We ran r2SCAN on the V-Mo-Rh compound V2MoRh [Cmcm] and found that its real permittivity ε′ at 633 nm is -2.4 and its dielectric loss factor ε″ at 633 nm wavelength is 44.
We ran r2SCAN on SrCaAuSn [F-43m] and found that its real permittivity ε′ at 633 nm is -3.1 and its dielectric loss factor ε″ at 633 nm wavelength is 12.
We ran r2SCAN on the V-Mo-Cr compound VMo2Cr3 [Cmmm] and found that its real permittivity ε′ at 633 nm is 11 and its dielectric loss factor ε″ at 633 nm wavelength is 37.
When the Ti-Sn compound Ti3Sn [Pm-3m] is calculated with r2SCAN, the real permittivity ε′ at 633 nm is -1.1 and the dielectric loss factor ε″ at 633 nm wavelength is 21.
When indium hafnium sulfide (In2HfS3) [P2_1/m] is calculated with r2SCAN+rVV10, the real permittivity ε′ at 633 nm is 12 and the dielectric loss factor ε″ at 633 nm wavelength is 11.
When calcium copper arsenide (CaCu6As2) [P4/mmm] is calculated with r2SCAN, the real permittivity ε′ at 633 nm is -4.4 and the dielectric loss factor ε″ at 633 nm wavelength is 13.
When BaAg2In6 [P4/mmm] is calculated with r2SCAN, the real permittivity ε′ at 633 nm is -18 and the dielectric loss factor ε″ at 633 nm wavelength is 23.
We ran r2SCAN on the Hf-Pt-Cu-Zn compound Hf2Pt2CuZn [Ibam] and found that its real permittivity ε′ at 633 nm is -0.35 and its dielectric loss factor ε″ at 633 nm wavelength is 25.